First-principles data

NaTbO2 (I41/amd); PBEsol; lattice constant a: 4.609 Å; c lattice constant: 10.27 Å; density: 6.513 g/cc; ⟨d$_{NN}$⟩: 2.292 Å [experiment: a = 4.631, c = 10.374 Å (α-LiFeO2 type)]
rhombohedral MoH$_{3}$F$_{3}$ (R3m), 8 GPa; HSE06+D3; computed energy gap: 4.34 eV